DFT results

p(2×1)-O/Mo(110) (0.5 ML, threefold hollow), surface Mo atom (bonded to O and 10 Mo, and to C of the adsorbate; 1.1 Å below the adsorbate-free surface's top heavy atom; one of 3 alike) beside intact adsorbed C2H4, 0.89 nm⁻² coverage; RPBE ΔSCF on r²SCAN+rVV10 geometries (remark: a bond of the surface opens); Mo 3d5/2 XPS peak position on a Fermi-referenced binding-energy scale calibrated with one measured line 228.05 eV; Mo 3d5/2 chemical shift referenced to the substrate's own Mo 3d5/2 line 0.15 eV